DFT results

hybrid DFT (HSE06) gives a missing Si atom close to the HfO2/Si(001) heterointerface (0.3 Å into the Si from interface 2, the lower (001) face of Si against HfO2, at a site bonded to 2 O + 2 Si) (remark: one site in one model; the defect moves or rebonds away from this site; this method missed its lab check) a Fermi contact coupling of 29Si at the atom carrying the most spin, charge state +1 of -623.1 MHz.